Computed values

## HfTaZr2Fe8 [P3m1]
r2SCAN results
remark: doubtful: it includes the strain energy of another functional's geometry
formation energy referenced to the P-6m2 phases of HfZrFe4 and TaZrFe4: 0.665 meV atom⁻¹